tetragonal zinc tin phosphide (ZnSnP2) in P-4m2
functional: DD-RSH-CAM
theoretical band gap: 1.2 eV
experiment: ZnSnP2 (chalcopyrite, I-42d): band gap = 1.6 eV (direct, approximate value)

orthorhombic Al1 Ga1 Sc1 Zn1 in Pmmm
functional: AM05
density of states within about 0.2 eV of the Fermi level: 0.301 states/eV per atom
mean Fermi velocity: 7.564 10⁵ m/s

rhombohedral Al2 As1 Ga2 Sb3 in R3m
functional: DFT-r2SCAN
lowest optical phonon at the zone centre (negative if imaginary): 41.88 cm⁻¹

cubic Al2 Hf1 Ru1 in F-43m, in the TiRuAl2 lattice
functional: GW (G0W0 from r²SCAN)
theoretical smallest direct gap: 0.292 eV

trigonal Cs1 K1 Na1 Sb1 in P-3m1
functional: DFT-HSE06
lowest optical phonon at the zone centre (negative if imaginary): 34.37 cm⁻¹

PbSe2 in I4/mcm, at 1.5 GPa
functional: MACE-MPA-0 (machine-learned potential)
remark: without LO-TO splitting
highest zone-center phonon frequency: 210 cm-1

monoclinic Ca2 Hf3 O8 in C2/m
functional: r²SCAN+D3(BJ)-ATM
mean electronic relative permittivity: 3.600
long-wavelength refractive index (mean over directions): 1.897

tetragonal Ga1 Ge1 Mn1 in P4/nmm, applied [110]–[001] shear of +1.5%
functional: DFT-r2SCAN
lowest optical phonon at the zone centre (negative if imaginary): 92.46 cm⁻¹

CaOBr in C2/m
functional: optB88-vdW
hole mass (harmonic mean over directions): 1.246 m_e

CdIn2SiN4 in I-42m, at 10 GPa
functional: mBEEF
volume: 13 Å³/atom

Hf4ZrTiN4 in P2/m
functional: r²SCAN+D3(BJ)-ATM
formation energy: -1.6 eV/atom

rhombohedral Br6 K2 La1 Rb1 in R3
functional: B1WC
theoretical smallest direct gap: 5.970 eV